crystal	symmetry	case	theory	ground-state Bader charge of Ca [e]	Δq_Bader(Ca) relative to the pristine bulk [e]
CaF2	Fm-3m	vacancy of Ca, charge -2, atom: Ca with 8 F at 2.25 to 2.40 Å, 3.8 Å from the defect	r2SCAN meta-GGA	1.69	0.00